{"compound": "Se (selenium)", "space_group": "C2/m, monoclinic", "system": "under an applied pressure of 1.5 GPa", "method": "LDA", "remark": "doubtful: it includes the strain energy of another functional's geometry", "enthalpy with the P3121 phase taken as zero [meV per atom]": 61.59}